Task: estimate the PBEsol result for Cd4Zn4Se7Te (Pmm2) (+4.5% shear strain between [001] and [100]).
Answer: strain energy per atom 4.488 meV/atom and shear stress τ 1.229 GPa

Q: What does MACE-MPA-0 (machine-learned potential) give for In2AsP (P4/mmm) (+1.5% shear strain between [001] and [110])?
A: The strain energy per atom is 0.382 meV/atom and the shear stress τ is 0.366 GPa.

Q: What does PET-OMat-S (machine-learned potential) give for A15 Nb$_3$In ([110] axis strained uniaxially by +1.5%)?
A: The strain energy per atom is -0.340 meV/atom and the longitudinal stress in uniaxial tension (+) or compression (−) is -0.151 GPa.

Task: estimate the PET-OMAD-S+D3(BJ) (machine-learned potential) result for ordered RbTe$_{0.75}$Se$_{0.25}$ (Pm) (+1.5% biaxial strain parallel to (001)).
Answer: strain energy per atom 1.776 meV/atom and mean in-plane stress (negative in compression) 0.550 GPa

Task: estimate the PET-OMAD-S (machine-learned potential) result for ZnSnGePAs (P1) (+2% biaxial strain parallel to (001)).
Answer: strain energy per atom 5.706 meV/atom and mean in-plane stress (negative in compression) 2.099 GPa

Task: estimate the PET-OMat-S (machine-learned potential) result for Ta2Se3 (P21/m) (+1.5% biaxial strain in the (001) plane).
Answer: strain energy per atom 2.761 meV/atom and mean in-plane stress (negative in compression) 1.387 GPa

Q: What does rev-vdW-DF2 give for MoO$_3$ (Cmcm) ([100] axis strained uniaxially by +2%)?
A: The strain energy per atom is 6.834 meV/atom and the longitudinal stress in uniaxial tension (+) or compression (−) is 8.946 GPa.

Task: estimate the PET-OMAD-S (machine-learned potential) result for AlBPSb (Pm) (-1% biaxial strain in the (001) plane).
Answer: strain energy per atom 1.988 meV/atom and mean in-plane stress (negative in compression) -1.636 GPa